DFT results

Within r²SCAN, MnPF (P-1) is found to have a minimum Mn–F interatomic distance of 2.12 angstrom and a shortest P–P distance of 2.18 angstrom.

Within r2SCAN+rVV10, BaSrBi4 (Pm) is found to have a shear modulus of 18.4 GPa, a Young modulus of 46.5 GPa, a transverse contraction ratio of 0.26, a density of 8.23 g cm⁻³, a bulk modulus of elasticity of 31.9 GPa and a universal elastic anisotropy index of 0.39.

Within r²SCAN, Sc4In (I4/m) is found to have a shortest Sc–Sc distance of 3.14 angstrom and a minimum Sc–In interatomic distance of 3.20 angstrom.

FeLi6N4 (P42/nmc, #137) was studied in HSE06, where its calculated band gap Eg equals 1.7 eV.